DFT results

Formula; Functional; Pt-I distance (new bond, first product) [Å]; Pt–I Mayer bond order in the first product (new bond); Hirshfeld charge of Pt in the first product [e]
the gas-phase ligand exchange PtCl2(CO)2 + AlI3 → PtClI(CO)2 + AlClI2; ωB97X-D3(BJ); 2.57; 0.82; 0.28